DFT results

According to DFT-PBE, RuV2WO10 (space group Pmn21) (+3% biaxial strain in the (001) plane, other dimensions held) (remark: doubtful: the average over energy may be far from the value at the Fermi level itself, and can even change the other way) has a near-Fermi-level density of states (DOS, window half-width ≈ 0.4 eV) of 0.276 states/eV per atom.
At the GFN1-xTB (tight binding) level, the tin silicide SnSi11 (space group P3m1) (-1.5% biaxial strain in the (0001) plane) shows a near-Fermi-level density of states (DOS, window half-width ≈ 0.4 eV) of 0.122 states/eV per atom, a strain energy per atom of 5.659 meV atom⁻¹ and a half-trace of the in-plane stress tensor (compression negative) of -2.523 GPa.